Si, Ga-vacancy complex (GaSi–VSi), charge 0, spin 1/2, about Cs symmetry, nucleus: Si with 4 Si at 2.36 Å, 5.91 Å from the atom with the most spin, mean of 2 alike by r²SCAN on HSE06 geometries => net spin on the atom (in its Voronoi cell) 0.016 electrons
4H-SiC (space group P63mc), Si on C's site next to a vacancy of C, 4H polytype, charge -1, spin 1/2, on the quasi-cubic site of C and the quasi-cubic site of C, about C1 symmetry, nucleus: Si with 3 C at 1.90 to 1.97 Å, with the most spin by DD-PBE0 on HSE06 geometries => net spin on the atom (in its Voronoi cell) 0.247 electrons
low quartz (O2Si), Ir on the Si site (IrSi), charge 0, spin 3/2, about C1 symmetry, nucleus: Si with 4 O at 1.61 to 1.62 Å, 3.18 Å from the atom with the most spin by r²SCAN on HSE06 geometries => net spin on the atom (in its Voronoi cell) 0.009 electrons
monoclinic HfO2 (space group P2_1/c), La on the Hf site (LaHf), charge 0, spin 1/2, about C1 symmetry, nucleus: Hf with 7 O at 2.02 to 2.46 Å, 2.04 Å from the atom with the most spin by PBEsol on HSE06 geometries => net spin on the atom (in its Voronoi cell) -0.009 electrons
Si2N2O (space group Cmc21), Ge on Si's site, charge -1, spin 1/2, about C1 symmetry, nucleus: Si with 1 O at 1.64 Å and 3 N at 1.67 to 1.73 Å, 3.01 Å from the atom with the most spin by HSE06 (remark: this charge is never the stable one) => net spin on the atom (in its Voronoi cell) 0.008 electrons, net s spin on the atom (in its PAW sphere) -0.001 electrons, net p spin on the atom (in its PAW sphere) 0.001 electrons, net d spin on the atom (in its PAW sphere) 0.003 electrons